DFT results

Crystal, Space group, System, Theory, Result
InSbO3, "Pnma, no. 62", temperature: 300, "Boltzmann equation in PET-MAD, on a structure that the potential relaxed and DFT didn't", "proportion of lattice thermal conductivity due to interband phonon tunnelling at 300 K (Boltzmann transport, machine-learned interatomic potential) 6 %; Γ_4ph/Γ_total of heat-carrying modes (300 K, BTE, ML potential) 4 %; κ-weighted median phonon MFP (MLIP, BTE, 300 K) 28.9 nm"
ZnSc2O4, "R3m, no. 160", temperature: 300, "Boltzmann equation in PET-MAD, on a structure that the potential relaxed and DFT didn't", "proportion of lattice thermal conductivity due to interband phonon tunnelling at 300 K (Boltzmann transport, machine-learned interatomic potential) 6 %; Γ_4ph/Γ_total of heat-carrying modes (300 K, BTE, ML potential) 7 %; κ-weighted median phonon MFP (MLIP, BTE, 300 K) 17.5 nm"
LaLuSe3, "Pnma, no. 62", temperature: 300, "Boltzmann equation in PET-MAD, on a structure that the potential relaxed and DFT didn't", "proportion of lattice thermal conductivity due to interband phonon tunnelling at 300 K (Boltzmann transport, machine-learned interatomic potential) 11 %; Γ_4ph/Γ_total of heat-carrying modes (300 K, BTE, ML potential) 9 %; κ-weighted median phonon MFP (MLIP, BTE, 300 K) 18.6 nm"
Ca2LaSbO6, "Pc, no. 7", temperature: 300, "Boltzmann equation in PET-MAD, on a structure that the potential relaxed and DFT didn't", "proportion of lattice thermal conductivity due to interband phonon tunnelling at 300 K (Boltzmann transport, machine-learned interatomic potential) 20 %; Γ_4ph/Γ_total of heat-carrying modes (300 K, BTE, ML potential) 9 %; κ-weighted median phonon MFP (MLIP, BTE, 300 K) 22.4 nm"
titanium dioxide-II, "Pbcn, no. 60", temperature: 300, "Boltzmann equation in PET-MAD, on a structure that the potential relaxed and DFT didn't", "proportion of lattice thermal conductivity due to interband phonon tunnelling at 300 K (Boltzmann transport, machine-learned interatomic potential) 14 %; Γ_4ph/Γ_total of heat-carrying modes (300 K, BTE, ML potential) 9 %; κ-weighted median phonon MFP (MLIP, BTE, 300 K) 12.2 nm"
AuScS2, R-3m, temperature: 300, "Boltzmann equation in PET-MAD, on a structure that the potential relaxed and DFT didn't", "proportion of lattice thermal conductivity due to interband phonon tunnelling at 300 K (Boltzmann transport, machine-learned interatomic potential) 1 %; Γ_4ph/Γ_total of heat-carrying modes (300 K, BTE, ML potential) 11 %; κ-weighted median phonon MFP (MLIP, BTE, 300 K) 39.3 nm"
Li3Sr2Cu2N3, "Cmmm, no. 65", temperature: 300, "Boltzmann equation in PET-MAD, on a structure that the potential relaxed and DFT didn't", "proportion of lattice thermal conductivity due to interband phonon tunnelling at 300 K (Boltzmann transport, machine-learned interatomic potential) 3 %; Γ_4ph/Γ_total of heat-carrying modes (300 K, BTE, ML potential) 11 %; κ-weighted median phonon MFP (MLIP, BTE, 300 K) 17.8 nm"
BaIn2P2, "P63/mmc, no. 194", temperature: 300, "Boltzmann equation in PET-MAD, on a structure that the potential relaxed and DFT didn't", "proportion of lattice thermal conductivity due to interband phonon tunnelling at 300 K (Boltzmann transport, machine-learned interatomic potential) 1 %; Γ_4ph/Γ_total of heat-carrying modes (300 K, BTE, ML potential) 9 %; κ-weighted median phonon MFP (MLIP, BTE, 300 K) 57.1 nm"
BaSr2GeO5, "I4/mcm, no. 140", temperature: 300, "Boltzmann equation in PET-MAD, on a structure that the potential relaxed and DFT didn't", "proportion of lattice thermal conductivity due to interband phonon tunnelling at 300 K (Boltzmann transport, machine-learned interatomic potential) 21 %; Γ_4ph/Γ_total of heat-carrying modes (300 K, BTE, ML potential) 13 %; κ-weighted median phonon MFP (MLIP, BTE, 300 K) 7.6 nm"
PtGeSe, "Pca21, no. 29", temperature: 300, "Boltzmann equation in PET-MAD, on a structure that the potential relaxed and DFT didn't", "proportion of lattice thermal conductivity due to interband phonon tunnelling at 300 K (Boltzmann transport, machine-learned interatomic potential) 0.0 %; Γ_4ph/Γ_total of heat-carrying modes (300 K, BTE, ML potential) 2 %; κ-weighted median phonon MFP (MLIP, BTE, 300 K) 111.8 nm"
barium orthogermanate, "C2/m, no. 12", temperature: 300, "Boltzmann equation in PET-MAD, on a structure that the potential relaxed and DFT didn't", "proportion of lattice thermal conductivity due to interband phonon tunnelling at 300 K (Boltzmann transport, machine-learned interatomic potential) 18 %; Γ_4ph/Γ_total of heat-carrying modes (300 K, BTE, ML potential) 12 %; κ-weighted median phonon MFP (MLIP, BTE, 300 K) 5.8 nm"
BaIn2O4, "P21/m, no. 11", temperature: 300, "Boltzmann equation in PET-MAD, on a structure that the potential relaxed and DFT didn't", "proportion of lattice thermal conductivity due to interband phonon tunnelling at 300 K (Boltzmann transport, machine-learned interatomic potential) 5 %; Γ_4ph/Γ_total of heat-carrying modes (300 K, BTE, ML potential) 3 %; κ-weighted median phonon MFP (MLIP, BTE, 300 K) 20.9 nm"
BeAuScS3, "P-3m1, no. 164", temperature: 300, "Boltzmann equation in PET-MAD, on a structure that the potential relaxed and DFT didn't", "proportion of lattice thermal conductivity due to interband phonon tunnelling at 300 K (Boltzmann transport, machine-learned interatomic potential) 1 %; Γ_4ph/Γ_total of heat-carrying modes (300 K, BTE, ML potential) 8 %; κ-weighted median phonon MFP (MLIP, BTE, 300 K) 32.5 nm"
Ca3Mg2Cu2As4, P-3m1, temperature: 300, "Boltzmann equation in PET-MAD, on a structure that the potential relaxed and DFT didn't", "proportion of lattice thermal conductivity due to interband phonon tunnelling at 300 K (Boltzmann transport, machine-learned interatomic potential) 4 %; Γ_4ph/Γ_total of heat-carrying modes (300 K, BTE, ML potential) 7 %; κ-weighted median phonon MFP (MLIP, BTE, 300 K) 19.5 nm"
K2LiSbTe3, "P213, no. 198", temperature: 300, "Boltzmann equation in PET-MAD, on a structure that the potential relaxed and DFT didn't", "proportion of lattice thermal conductivity due to interband phonon tunnelling at 300 K (Boltzmann transport, machine-learned interatomic potential) 22 %; Γ_4ph/Γ_total of heat-carrying modes (300 K, BTE, ML potential) 10 %; κ-weighted median phonon MFP (MLIP, BTE, 300 K) 14.2 nm"
NaLi2PS4, "Pna21, no. 33", temperature: 300, "Boltzmann equation in PET-MAD, on a structure that the potential relaxed and DFT didn't", "proportion of lattice thermal conductivity due to interband phonon tunnelling at 300 K (Boltzmann transport, machine-learned interatomic potential) 25 %; Γ_4ph/Γ_total of heat-carrying modes (300 K, BTE, ML potential) 15 %; κ-weighted median phonon MFP (MLIP, BTE, 300 K) 18.3 nm"
KAlGe, "P-6m2, no. 187", "temperature: 300, grain: 50", "Boltzmann equation in PET-MAD, on a structure that the potential relaxed and DFT didn't", "proportion of lattice thermal conductivity due to interband phonon tunnelling at 300 K (Boltzmann transport, machine-learned interatomic potential) 0.0 %; Γ_4ph/Γ_total of heat-carrying modes (300 K, BTE, ML potential) 16 %; κ-weighted median phonon MFP (MLIP, BTE, 300 K) 37.9 nm; mean phonon thermal conductivity κph at 300 K and 50 nm grain size from the Boltzmann transport equation with a machine-learned interatomic potential 3.53 W m-1 K-1"
Rb2Ba2CeO5, C2, temperature: 300, "Boltzmann equation in PET-OMat, on a structure that the potential relaxed and DFT didn't", "proportion of lattice thermal conductivity due to interband phonon tunnelling at 300 K (Boltzmann transport, machine-learned interatomic potential) 25 %; Γ_4ph/Γ_total of heat-carrying modes (300 K, BTE, ML potential) 12 %; κ-weighted median phonon MFP (MLIP, BTE, 300 K) 10.2 nm"
Na4UO5, "I4/m, no. 87", temperature: 300, "Boltzmann equation in PET-OMat, on a structure that the potential relaxed and DFT didn't", "proportion of lattice thermal conductivity due to interband phonon tunnelling at 300 K (Boltzmann transport, machine-learned interatomic potential) 6 %; Γ_4ph/Γ_total of heat-carrying modes (300 K, BTE, ML potential) 11 %; κ-weighted median phonon MFP (MLIP, BTE, 300 K) 36.3 nm"
AlTaO4, I41md, temperature: 300, "Boltzmann equation in PET-MAD, on a structure that the potential relaxed and DFT didn't", "proportion of lattice thermal conductivity due to interband phonon tunnelling at 300 K (Boltzmann transport, machine-learned interatomic potential) 5 %; Γ_4ph/Γ_total of heat-carrying modes (300 K, BTE, ML potential) 5 %; κ-weighted median phonon MFP (MLIP, BTE, 300 K) 32.1 nm"
LiBaScO3, Cmcm, temperature: 300, "Boltzmann equation in PET-MAD, on a structure that the potential relaxed and DFT didn't", "proportion of lattice thermal conductivity due to interband phonon tunnelling at 300 K (Boltzmann transport, machine-learned interatomic potential) 6 %; Γ_4ph/Γ_total of heat-carrying modes (300 K, BTE, ML potential) 7 %; κ-weighted median phonon MFP (MLIP, BTE, 300 K) 14.2 nm"
CsAgZnTe2, "P21/c, no. 14", temperature: 300, "Boltzmann equation in PET-MAD, on a structure that the potential relaxed and DFT didn't", "proportion of lattice thermal conductivity due to interband phonon tunnelling at 300 K (Boltzmann transport, machine-learned interatomic potential) 37 %; Γ_4ph/Γ_total of heat-carrying modes (300 K, BTE, ML potential) 18 %; κ-weighted median phonon MFP (MLIP, BTE, 300 K) 15.9 nm"
ordered Hf0.5Zr0.5Se2, "P-3m1, no. 164", temperature: 300, "Boltzmann equation in PET-MAD, on a structure that the potential relaxed and DFT didn't", "proportion of lattice thermal conductivity due to interband phonon tunnelling at 300 K (Boltzmann transport, machine-learned interatomic potential) 1 %; Γ_4ph/Γ_total of heat-carrying modes (300 K, BTE, ML potential) 9 %; κ-weighted median phonon MFP (MLIP, BTE, 300 K) 55.1 nm"
delafossite copper scandium oxide, "R-3m, no. 166", temperature: 300, "Boltzmann equation in PET-MAD, on a structure that the potential relaxed and DFT didn't", "proportion of lattice thermal conductivity due to interband phonon tunnelling at 300 K (Boltzmann transport, machine-learned interatomic potential) 1 %; Γ_4ph/Γ_total of heat-carrying modes (300 K, BTE, ML potential) 12 %; κ-weighted median phonon MFP (MLIP, BTE, 300 K) 90.1 nm"